TiAl3 (112)/Hf3Ge2 (110) interface by r2SCAN+rVV10 → work of separation 3.29 J/m^2, minimum distance across the interface d_min 2.43 Å, junction contact potential -0.193 eV